Calculated properties

Task: estimate the DFT (r2SCAN) result for clinobarylite (BaBe2Si2O7) (at 600 K).
Answer: third-order anharmonic force in classically sampled thermal configurations as a percent of the harmonic force 19, percentage share of four-phonon interactions in the scattering of heat-conducting phonons 11 and percentage contribution of tunneling to thermal conductivity 20